First-principles data

Q: What does r²SCAN give for IrIn2 in Fddd (+3% biaxial strain in the (001) plane)?
A: The maximum first-shell In–neighbour separation r_max is 3.195 angstrom and the strain component in the direction normal to (001) is -2.350 %.

Q: What does r²SCAN give for YOs3B2 in P6/mmm?
A: The density of states within about 0.2 eV of the Fermi energy is 0.533 states/eV per atom.

Task: estimate the PET-OMat-S (machine-learned potential) result for Ag12Bi3Sn in P4/mmm.
Answer: lowest ω_opt(Γ) (< 0 if imaginary) 25.89 1/cm

Task: estimate the MACE-MPA-0 (machine-learned potential) result for ZrCo7 in P-6m2 (using the TiCo7 cell parameters).
Answer: C44 66.38 GPa, Voigt-Reuss-Hill Poisson ratio ν_VRH 0.369, isotropic aggregate V_P 6.221 km/s, transverse wave speed c_T in a polycrystalline solid 2.833 km/s and Debye temperature from elastic constants 423.8 K